Sn7Ge9 in P3m1 by mBEEF => theoretical E_gap (HOMO-LUMO) 0.000 eV
InGaPSb in P3m1, Si substituting for P, 25% Si by LDA => electronic density of states near the Fermi level (within about 0.4 eV) 0.160 states/eV per atom
Pt2CuGa in I4/mmm, tetragonal, point defect Vac_Pt^0, cell size N_atoms = 32 by GGA-PBEsol => electronic density of states near the Fermi level (within about 0.4 eV) 0.279 states/eV per atom
CuInHf2O6 in R3, neutral Hf interstitial, 70-atom cell, from the pure elements by r²SCAN+rVV10 => formation energy E_f 0.72 eV
Cr2NiB2 in P4/mbm, tetragonal, point defect Cr_Ni^0, cell size N_atoms = 40 by MN15-L => electronic density of states near the Fermi level (within about 0.4 eV) 0.651 states/eV per atom
MnFeCo3Ni3 in Pmmm, orthorhombic, vanadium at the manganese position, 1 out of 4 by r²SCAN (remark: doubtful) => lattice parameter a 3.488 Å, cell parameter along the b axis 3.619 Å, length of lattice vector c 7.046 Å, ⟨d⟩ from the doped site to its 12 NNs 2.511 Å, change in average atomic volume -0.603 %
Ni2AuZn in Pmmn, orthorhombic, (100) face, 10.6-Å-thick slab by GGA-PBEsol => electronic density of states near the Fermi level (within about 0.2 eV) 1.060 states/eV per atom
Sr2Au5Al5 in Pmmm, orthorhombic, point defect Hg_Al (next to 3 Al and 5 Au), 1 out of 10 by PBEsol+D3(BJ) (remark: doubtful: it includes the strain energy of another functional's geometry) => substitution energy 0.55 eV
PdAuO2 in P6_3/mmc, hexagonal, point defect Cu_Au, 1 out of 8 by GGA-PBEsol => electronic density of states near the Fermi level (within about 0.4 eV) 0.584 states/eV per atom
In2CrTeO8 in Cmmm, orthorhombic, (010) face, 10.3-Å-thick slab by r²SCAN+rVV10 => valence band maximum below the vacuum level 6.67 eV
Co7Ge3Si in P3m1, Ni substituting for Co (next to 6 Co, 2 Ge and 3 Si), 1 in 21 by r²SCAN+rVV10 (remark: doubtful: it includes the strain energy of another functional's geometry) => substitution energy -0.54 eV
Ba2Mg6Sn3 in P31m, trigonal, point defect Cd_Mg (7-fold site), 1 out of 18 by WC => electronic density of states near the Fermi level (within about 0.4 eV) 0.355 states/eV per atom
Pt2B in P6_3/mmc, hexagonal by LDA => electronic density of states near the Fermi level (within about 0.4 eV) 0.499 states/eV per atom
Hf4ZrCu in P4/mmm, tetragonal, (110) face, 8.8-Å-thick slab by MACE-MPA-0 (machine-learned potential) => surface energy per unit area 1.59 J/m2
SrCo2Ga5 in Immm, orthorhombic, (100) face, 9.9-Å-thick slab by HSE12 => work function 3.96 eV
CaRuZn in C2/m, monoclinic, point defect Sr_Ca, 1 out of 12 by GGA-PBEsol => substitution energy 0.59 eV
TiAu3Zn2 in P4/mmm, (110) surface, 8.6 Å film by HSE => total magnetic moment per atom 0.22 Bohr magnetons per atom
Ti2CuH2 in I4/mmm, tetragonal, (100) face, 4.7-Å-thick slab by HSEsol => theoretical band gap 0.00 eV
MgMnPd6 in I4mm, tetragonal by AM05 (remark: doubtful: it includes the strain energy of another functional's geometry) => E_f -0.30 eV per atom
L12 Pt3Sn in Pm-3m, cubic, point defect W_Sn, 1 out of 8 by r²SCAN+rVV10+SOC (remark: doubtful) => substitution energy 1.10 eV
In5Ga3Se4S4 in P1, triclinic, point defect I_Se (site 2 of 4), 1 out of 8 by rVV10 => lattice parameter a 3.951 Å, cell parameter along the b axis 6.845 Å, length of lattice vector c 16.86 Å, ⟨d⟩ from the doped site to its 3 NNs 2.907 Å, change in average atomic volume 2.228 %
BeHgZn3Te5 in Imm2, orthorhombic by GGA-PBEsol => incompressibility 50 GPa
Pd14CuBi in Amm2, orthorhombic, point defect Cu_Pd^0 (site 2 of 7), cell size N_atoms = 32 by r²SCAN => electronic density of states near the Fermi level (within about 0.4 eV) 1.208 states/eV per atom
V2WSiGe5 in P1 by r²SCAN => electronic density of states near the Fermi level (within about 0.4 eV) 0.423 states/eV per atom, mixing enthalpy with respect to C222 V2WSi6 and C222 V2WGe6 17.62 meV per atom
Cd8S6SeTe in R3m, rhombohedral, point defect Vac_Cd^0 (site 7 of 8), relative to the pure elements, supercell of 48 atoms by r²SCAN+D3(BJ)-ATM (remark: doubtful: it includes the strain energy of another functional's geometry) => formation energy E_f 4.23 eV
Ta10BiSb in C2/m by r²SCAN => V/N 18.7 Å^3/atom
BaRh6Ge4 in P-6m2, neutral Rh vacancy (12-fold site), 33-atom cell, from the pure elements by GGA-PBEsol => formation energy E_f 1.04 eV
Cd3Hg2Te5 in Cm, monoclinic, point defect Cd_Hg^0, relative to the pure elements, supercell of 30 atoms by PET-OMat-S+D3(BJ) (machine-learned potential) => formation energy E_f -0.54 eV
Ru5Ni2 in R-3m, (11-20) surface, 5.3 Å film by HSE03 => work function 4.58 eV
ZnGa2GeO6 in P-3m1, trigonal, point defect Ga_Zn^0, relative to the pure elements, supercell of 40 atoms by MACE-MPA-0 (machine-learned potential) => formation energy E_f -2.04 eV
LuCu2O4 in I41/a, neutral O vacancy, 28-atom cell, from the pure elements by r²SCAN+rVV10 (remark: doubtful: it includes the strain energy of another functional's geometry) => formation energy E_f 2.55 eV
MnCoAlB2 in Amm2, orthorhombic by r²SCAN => lowest optical phonon frequency at Γ (imaginary shown as negative) 188.6 cm^-1